First-principles data

With HSE06 on r2SCAN geometries, we obtain for an O atom (bonded to 4 Zn; 2.80 Å from the defect) at an O vacancy holding one H (charge -1; as H on metal; the missing O was bonded to 3 In and 1 Zn; nearest metals In at 1.6 Å, In at 2.0 Å, Zn at 2.3 Å, In at 2.7 Å and In at 3.6 Å) in amorphous indium-zinc oxide (1:3 In:Zn) (remark: such values missed their lab check; a learned potential made the glass; it may ionize in a larger cell; metals trap two of the electrons, and in HSE06 such forms are almost never as stable as charge +1) a NQCC C_Q for ¹⁷O of 2.92 MHz. With LAK on r2SCAN geometries, we obtain for an O atom (bonded to 3 Ga; 2.89 Å from the defect) at an O vacancy (charge +2; the missing O was bonded to 1 In, 2 Ga and 1 Zn; nearest metals Ga at 1.9 Å, Zn at 2.2 Å, In at 2.3 Å, Ga at 2.4 Å and Ga at 3.5 Å) in a-InGaZnO (In:Ga:Zn = 1:4:1) (remark: such values missed their lab check; a learned potential made the glass; includes a lasting rearrangement of the glass) a NQCC C_Q for ¹⁷O of 5.31 MHz. With HSE06 on r2SCAN geometries, we obtain for an O atom (bonded to 1 Ga and 3 Zn; 3.58 Å from the defect) at an O vacancy (charge +2; the missing O was bonded to 1 Ga and 3 Zn; nearest metals Ga at 2.1 Å, Zn at 2.4 Å, Zn at 2.4 Å, Zn at 2.6 Å and Zn at 3.3 Å) in amorphous gallium-zinc oxide (1:2 Ga:Zn) (remark: such values missed their lab check; a learned potential made the glass; includes a lasting rearrangement of the glass) a NQCC C_Q for ¹⁷O of 2.90 MHz. With LAK on r2SCAN geometries, we obtain for an O atom (bonded to 3 In; to 4 In without the defect; 2.95 Å from the defect) at interstitial H (charge -1; as a hydroxyl; nearest metals In at 2.6 Å, In at 2.7 Å, In at 2.7 Å, In at 2.8 Å and In at 2.9 Å) in am-In2O3 (remark: such values missed their lab check; a learned potential made the glass; it may ionize in a larger cell; metals trap two of the electrons, and in HSE06 such forms are almost never as stable as charge +1; includes a lasting rearrangement of the glass) a NQCC C_Q for ¹⁷O of 4.74 MHz. With DFT (r2SCAN), we obtain for an O atom (bonded to 4 In; 3.53 Å from the defect) at interstitial H (charge +1; as a hydroxyl; nearest metals In at 2.5 Å, In at 2.7 Å, In at 2.7 Å, In at 2.8 Å and In at 2.9 Å) in amorphous In-Ga oxide (In:Ga = 2:1) (remark: such values missed their lab check; a learned potential made the glass) a NQCC C_Q for ¹⁷O of 2.14 MHz and an electric-field-gradient (EFG) asymmetry η of 0.39. Calculations on an O atom (bonded to 3 In and 1 Ga at 1.97 to 2.49 Å) in amorphous In-Ga-Zn oxide (In:Ga:Zn = 2:3:1) (defect-free, quenched sample 7) with DFT (r2SCAN) (remark: such values missed their lab check; a learned potential made the glass) yield a NQCC C_Q for ¹⁷O of -2.08 MHz and an electric-field-gradient (EFG) asymmetry η of 0.31. With DFT (r2SCAN), we obtain for an O atom (bonded to 3 In and 1 Zn at 2.02 to 2.39 Å) in a-InGaZnO (In:Ga:Zn = 2:1:3) (defect-free, quenched sample 5) (remark: such values missed their lab check; a learned potential made the glass) a NQCC C_Q for ¹⁷O of 2.94 MHz and an electric-field-gradient (EFG) asymmetry η of 0.50. With HSE06 on r2SCAN geometries, we obtain for an O atom (bonded to 1 Ga and 2 Zn; 3.03 Å from the defect) at an O vacancy holding one H (charge -1; as H on metal; the missing O was bonded to 2 Ga and 1 Zn; nearest metals Ga at 1.9 Å, Zn at 2.1 Å, Ga at 2.6 Å, Zn at 3.0 Å and Zn at 3.1 Å) in amorphous gallium-zinc oxide (1:1 Ga:Zn) (remark: such values missed their lab check; a learned potential made the glass; metals trap two of the electrons) a NQCC C_Q for ¹⁷O of 5.86 MHz. With LAK on r2SCAN geometries, we obtain for an O atom (bonded to 3 In and 1 Zn; 3.15 Å from the defect) at an O vacancy with one H 2.1 Å away (charge -1; as H on metal; the missing O was bonded to 3 In; the metals nearest to the vacant site are In at 1.7 Å, In at 1.8 Å, In at 2.2 Å, In at 3.6 Å and In at 3.9 Å) in amorphous In-Zn oxide (In:Zn = 5:1) (remark: such values missed their lab check; a learned potential made the glass; the structure isn't a minimum in HSE06; metals trap two of the electrons, and in HSE06 such forms are almost never as stable as charge +1) a NQCC C_Q for ¹⁷O of -0.71 MHz. Calculations on an O atom (bonded to 3 Ga; 2.74 Å from the defect) at an O vacancy (charge +2; the missing O was bonded to 3 Ga; nearest metals Ga at 2.3 Å, Ga at 2.4 Å, Ga at 2.7 Å, Zn at 2.9 Å and Ga at 3.1 Å) in amorphous gallium-zinc oxide (2:1 Ga:Zn) with DFT (r2SCAN) (remark: such values missed their lab check; a learned potential made the glass; includes a lasting rearrangement of the glass) yield a NQCC C_Q for ¹⁷O of 5.70 MHz and an electric-field-gradient (EFG) asymmetry η of 0.82. With LAK on r2SCAN geometries, we obtain for an O atom (bonded to 3 Ga; 3.73 Å from the defect) at an O vacancy with one H 2.2 Å away (charge -1; as H on metal; the missing O was bonded to 3 Ga; the metals nearest to the vacant site are Ga at 1.5 Å, Ga at 1.6 Å, Ga at 2.2 Å, In at 3.2 Å and Ga at 3.4 Å) in amorphous indium-gallium oxide (1:5 In:Ga) (remark: such values missed their lab check; a learned potential made the glass; metals trap two of the electrons, and in HSE06 such forms are almost never as stable as charge +1) a NQCC C_Q for ¹⁷O of -3.73 MHz. Calculations on an O atom (bonded to 2 Ga and 1 Zn; 3.91 Å from the defect) at an O vacancy with one H 3.9 Å away (charge -1; as H on metal; the missing O was bonded to 1 Ga and 3 Zn; the metals nearest to the vacant site are Ga at 1.6 Å, Zn at 1.6 Å, Ga at 2.0 Å, Ga at 3.2 Å and Ga at 3.3 Å) in a-InGaZnO (In:Ga:Zn = 1:3:2) with LAK on r2SCAN geometries (remark: such values missed their lab check; a learned potential made the glass; it may ionize in a larger cell; metals trap two of the electrons, and in HSE06 such forms are almost never as stable as charge +1) yield a NQCC C_Q for ¹⁷O of 5.58 MHz. With LAK on r2SCAN geometries, we obtain for an O atom (bonded to 3 Ga; 3.05 Å from the defect) at an O vacancy holding two H (charge +2; as one H on metal and a hydroxyl; the missing O was bonded to 3 Ga; nearest metals Ga at 1.8 Å, Ga at 1.9 Å, Ga at 2.3 Å, Ga at 3.0 Å and Ga at 3.7 Å) in am-Ga2O3 (remark: such values missed their lab check; a learned potential made the glass) a NQCC C_Q for ¹⁷O of 6.03 MHz. Calculations on an O atom (bonded to 4 In; 2.76 Å from the defect) at an O vacancy holding two H (charge +2; as one H on metal and a hydroxyl; the missing O was bonded to 3 In and 1 Zn; nearest metals Zn at 1.8 Å, In at 2.2 Å, In at 2.3 Å, In at 2.8 Å and In at 3.0 Å) in amorphous indium-zinc oxide (1:1 In:Zn) with DFT (r2SCAN) (remark: such values missed their lab check; a learned potential made the glass) yield a NQCC C_Q for ¹⁷O of -2.14 MHz and an electric-field-gradient (EFG) asymmetry η of 0.74. With DFT (r2SCAN), we obtain for an O atom (bonded to 4 In; to 3 In without the defect; 2.97 Å from the defect) at an O vacancy holding one H (charge -1; as H on metal; the missing O was bonded to 2 In and 2 Zn; nearest metals In at 1.7 Å, In at 2.0 Å, Zn at 2.3 Å, Zn at 2.9 Å and Ga at 3.6 Å) in amorphous In-Ga-Zn oxide (In:Ga:Zn = 5:1:3) (remark: such values missed their lab check; a learned potential made the glass; it may ionize in a larger cell; metals trap two of the electrons, and in HSE06 such forms are almost never as stable as charge +1) a NQCC C_Q for ¹⁷O of 1.67 MHz and an electric-field-gradient (EFG) asymmetry η of 0.61. With DFT (r2SCAN), we obtain for an O atom (bonded to 1 Ga and 2 Zn; to 1 Ga and 3 Zn without the defect; 2.91 Å from the defect) at an O vacancy (charge +2; the missing O was bonded to 4 Zn; nearest metals Zn at 1.9 Å, Zn at 2.0 Å, Zn at 2.3 Å, Zn at 2.4 Å and Ga at 2.9 Å) in amorphous Ga-Zn oxide (Ga:Zn = 1:5) (remark: such values missed their lab check; a learned potential made the glass) a NQCC C_Q for ¹⁷O of 4.89 MHz and an electric-field-gradient (EFG) asymmetry η of 0.29. Calculations on an O atom (bonded to 1 In, 1 Ga and 1 Zn; 1.65 Å from the defect) at interstitial H (charge +1; as a hydroxyl; nearest metals Zn at 2.2 Å, In at 2.4 Å, In at 2.6 Å, Ga at 2.6 Å and In at 2.9 Å) in a-InGaZnO (In:Ga:Zn = 3:1:1) with HSE06 on r2SCAN geometries (remark: such values missed their lab check; a learned potential made the glass) yield a NQCC C_Q for ¹⁷O of -4.66 MHz. With HSE06 on r2SCAN geometries, we obtain for an O atom (bonded to 4 In at 2.14 to 2.43 Å) in a-InGaZnO (In:Ga:Zn = 10:1:1) (defect-free, quenched sample 6) (remark: such values missed their lab check; a learned potential made the glass; the sign means little, as η is near 1) a NQCC C_Q for ¹⁷O of -3.28 MHz. Calculations on an O atom (bonded to 3 In at 2.00 to 2.09 Å) in amorphous In-Ga-Zn oxide (In:Ga:Zn = 4:1:1) (defect-free, quenched sample 6) with HSE06 on r2SCAN geometries (remark: such values missed their lab check; a learned potential made the glass) yield a NQCC C_Q for ¹⁷O of 4.45 MHz. With LAK on r2SCAN geometries, we obtain for an O atom (bonded to 3 In and 1 Zn; 3.62 Å from the defect) at interstitial H (charge +1; as a hydroxyl; nearest metals In at 2.6 Å, In at 2.7 Å, In at 2.8 Å, In at 2.9 Å and In at 3.0 Å) in amorphous indium-zinc oxide (2:1 In:Zn) (remark: such values missed their lab check; a learned potential made the glass) a NQCC C_Q for ¹⁷O of 3.20 MHz. With HSE06 on r2SCAN geometries, we obtain for an O atom (bonded to 2 Ga and 2 Zn; 3.23 Å from the defect) at an O vacancy holding one H (charge +1; as H on metal; the missing O was bonded to 4 Zn; nearest metals Zn at 1.8 Å, Zn at 2.1 Å, Zn at 2.7 Å, Zn at 2.8 Å and Ga at 3.5 Å) in a-InGaZnO (In:Ga:Zn = 1:3:6) (remark: such values missed their lab check; a learned potential made the glass) a NQCC C_Q for ¹⁷O of 3.38 MHz. With DFT (r2SCAN), we obtain for an O atom (bonded to 1 In and 3 Zn; 2.85 Å from the defect) at interstitial H (charge -1; as H on metal; nearest metals Zn at 1.6 Å, Zn at 1.7 Å, In at 3.1 Å, In at 3.4 Å and Zn at 3.4 Å) in a-InGaZnO (In:Ga:Zn = 5:1:6) (remark: such values missed their lab check; a learned potential made the glass; usually not the lowest form at this charge; includes a lasting rearrangement of the glass) a NQCC C_Q for ¹⁷O of -2.45 MHz and an electric-field-gradient (EFG) asymmetry η of 0.26. With LAK on r2SCAN geometries, we obtain for an O atom (bonded to 3 Ga; 3.56 Å from the defect) at interstitial H (charge +1; as a hydroxyl; nearest metals Ga at 2.4 Å, Ga at 2.5 Å, Ga at 2.9 Å, Ga at 3.1 Å and Zn at 3.3 Å) in amorphous gallium-zinc oxide (5:1 Ga:Zn) (remark: such values missed their lab check; a learned potential made the glass) a NQCC C_Q for ¹⁷O of 4.99 MHz. With LAK on r2SCAN geometries, we obtain for an O atom (bonded to 2 Ga and 1 Zn; 3.62 Å from the defect) at an O vacancy (charge +2; the missing O was bonded to 2 In, 1 Ga and 1 Zn; nearest metals In at 2.3 Å, In at 2.3 Å, Ga at 2.3 Å, Zn at 2.4 Å and Ga at 3.6 Å) in a-InGaZnO (In:Ga:Zn = 3:2:1) (remark: such values missed their lab check; a learned potential made the glass; includes a lasting rearrangement of the glass) a NQCC C_Q for ¹⁷O of 4.21 MHz. With DFT (r2SCAN), we obtain for an O atom (bonded to 1 In, 1 Ga and 1 Zn; 3.18 Å from the defect) at an O vacancy holding one H (charge -1; as H on metal; the missing O was bonded to 1 In, 2 Ga and 1 Zn; nearest metals Zn at 1.9 Å, Ga at 1.9 Å, In at 2.5 Å, Ga at 2.9 Å and Ga at 3.1 Å) in am-InGaZnO4 (remark: such values missed their lab check; a learned potential made the glass; it may ionize in a larger cell; metals trap two of the electrons, and in HSE06 such forms are almost never as stable as charge +1; includes a lasting rearrangement of the glass) a NQCC C_Q for ¹⁷O of 5.33 MHz and an electric-field-gradient (EFG) asymmetry η of 0.47. With DFT (r2SCAN), we obtain for an O atom (bonded to 2 Ga and 1 Zn; to 2 Ga and 2 Zn without the defect; 2.73 Å from the defect) at an O vacancy holding two H (charge +2; as one H on metal and a hydroxyl; the missing O was bonded to 2 Ga and 1 Zn; nearest metals Ga at 1.6 Å, Zn at 2.7 Å, Ga at 2.8 Å, Ga at 2.8 Å and Ga at 3.1 Å) in a-InGaZnO (In:Ga:Zn = 1:2:1) (remark: such values missed their lab check; a learned potential made the glass) a NQCC C_Q for ¹⁷O of 3.80 MHz and an electric-field-gradient (EFG) asymmetry η of 0.38. Calculations on an O atom (bonded to 3 In and 1 Zn; 2.96 Å from the defect) at an O vacancy holding one H (charge -1; as H on metal; the missing O was bonded to 3 In and 1 Zn; nearest metals In at 2.2 Å, In at 2.2 Å, Zn at 2.3 Å, In at 2.3 Å and In at 3.1 Å) in amorphous indium-zinc oxide (1:2 In:Zn) with DFT (r2SCAN) (remark: such values missed their lab check; a learned potential made the glass; it may ionize in a larger cell; metals trap two of the electrons, and in HSE06 such forms are almost never as stable as charge +1) yield a NQCC C_Q for ¹⁷O of 1.85 MHz and an electric-field-gradient (EFG) asymmetry η of 0.45. Calculations on an O atom (bonded to 1 Ga and 2 Zn; 2.82 Å from the defect) at interstitial H (charge -1; as H on metal; nearest metals Zn at 1.6 Å, Zn at 1.9 Å, Ga at 2.5 Å, Zn at 2.6 Å and Ga at 3.0 Å) in a-InGaZnO (In:Ga:Zn = 1:1:2) with HSE06 on r2SCAN geometries (remark: such values missed their lab check; a learned potential made the glass; usually not the lowest form at this charge) yield a NQCC C_Q for ¹⁷O of -3.22 MHz. Calculations on an O atom (bonded to 2 In and 3 Zn at 2.05 to 2.44 Å) in amorphous In-Zn oxide (In:Zn = 1:5) (defect-free, quenched sample 5) with HSE06 on r2SCAN geometries (remark: such values missed their lab check; a learned potential made the glass) yield a NQCC C_Q for ¹⁷O of -1.42 MHz. With LAK on r2SCAN geometries, we obtain for an O atom (bonded to 1 In and 2 Ga; 2.63 Å from the defect) at an O vacancy (charge +2; the missing O was bonded to 2 In and 1 Ga; nearest metals Ga at 2.3 Å, In at 2.5 Å, In at 2.5 Å, Ga at 2.6 Å and In at 2.9 Å) in amorphous In-Ga oxide (In:Ga = 3:1) (remark: such values missed their lab check; a learned potential made the glass) a NQCC C_Q for ¹⁷O of 4.02 MHz.